[optB88-vdW//rev-vdW-DF2] elementary step BH2F* + * → BHF* + H* on Ru(0001) (remark: the same calculation in rev-vdW-DF2 missed its lab check; a reactant or product has no intact minimum): energy of the transition state relative to the gas-phase reactant = -1.91 eV
[r²SCAN+rVV10//rev-vdW-DF2] dissociation of adsorbed Si2H6 into 2 adsorbed SiH3 on Mo(110) at a Br precoverage of 3.6 nm⁻², 1.12 nm² cell (remark: the same calculation in rev-vdW-DF2 missed its lab check on clean surfaces' barriers; only an estimate, as no saddle converged; further bonds break past the saddle; the top lies below the separated reactants or products): energy of the transition state relative to the gas-phase reactant = -2.29 eV